{"compound": "single Li atom on S-deficient freestanding monolayer 1H-WS2, one S atom removed from the top surface", "method": "r²SCAN+rVV10", "remark": "this method missed its lab check; the path crosses beside the opening", "energy relative to the free atom (at the transition state for passing through) [eV]": 2.94, "energy relative to bulk Li (at the transition state for passing through) [eV]": 4.56, "energy relative to an adatom on the pristine sheet (at the transition state for passing through) [eV]": 4.39}
{"compound": "isolated neutral Pd–Cd atom pair", "system": "most stable electronic state found, E = 0 for the dissociated atoms", "method": "scalar-relativistic r²SCAN", "remark": "not checked against measurements", "interaction energy (0.35 Å apart) [eV]": 8605.6, "interaction energy (0.4 Å apart) [eV]": 5913.6, "interaction energy (0.45 Å apart) [eV]": 4250.3, "interaction energy (0.5 Å apart) [eV]": 3153.7, "interaction energy (0.6 Å apart) [eV]": 1800.8, "interaction energy (0.7 Å apart) [eV]": 1027.0}
{"compound": "clean TiN(100)", "system": "reaction [C2H5O]* + Ru(dmbd)(CO)3 → [C2H5O]Ru(dmbd)(CO)2* + CO (Ru(dmbd)(CO)3 = tricarbonyl(2,3-dimethylbutadiene)ruthenium) at a full inhibitor layer of ethanol (bound by EtOH → C2H5O* + ½ H2; 6.7 per nm²), less one molecule per cell,, A = 1.78 nm², P = 10 Pa", "method": "transition-state theory on optB88-vdW//r²SCAN+rVV10", "remark": "not checked against measurements; a higher saddle may lie on the way; an unconfirmed saddle; its electronic state is in doubt; with estimated vibrations", "log10 of the rate constant of the reaction from the adsorbed state in s⁻¹ (250 °C)": -13.8}
{"compound": "H-covered Si(001)-(2×1) with rebonded SB step edges, apart from the reacting sites", "system": "reaction CH3* + H* → CH4(g) (recombinative desorption) at the two atoms of the upper terrace's last dimer (Ge-CH3 and Ge-H), in-plane supercell area 4.73 nm²", "method": "r²SCAN+rVV10", "remark": "not checked against measurements", "reaction energy (to the separated products) [eV]": 1.11, "reaction energy (to the adsorbed products, before desorption) [eV]": 0.95, "desorption energy of the gaseous product [eV]": 0.16}
{"compound": "adsorbed Ti(CH2)(CH3) on Al-terminated Al3Ti(110)", "method": "r²SCAN+rVV10//rev-vdW-DF2", "remark": "the same calculation in rev-vdW-DF2 missed its lab check; may include the slab's own magnetism", "formation energy (against Ti(s), CH4(g) and H2(g)) [eV]": 0.81}
{"compound": "RhAl (CsCl type) (1 0 0) APB, Al-rich, displacement vector 1/2[1 -1 1]", "method": "LAK + Landauer transport", "remark": "the same calculation in r2SCAN missed its lab check on pure metals' clean boundaries", "specific resistance [fΩ m²]": 1.23, "mean electron reflection probability [%]": 35.9, "Landauer conductance per area [×10¹⁵ S/m²]": 0.2905}
{"compound": "the gas-phase dissociation TaF4(OiPr)⁻ → TaF3(OiPr)⁻ + F", "method": "ωB97M-V//ωB97X-D3(BJ)", "remark": "not checked against measurements", "dissociation energy at 0 K [eV]": 5.39}
{"compound": "gaseous GaMe⁺", "system": "doublet, cation of: methylgallium", "method": "ωB97X-D3(BJ)", "zero-point energy [eV]": 0.934, "lowest harmonic wavenumber [cm-1]": 349, "highest harmonic wavenumber [cm-1]": 3207}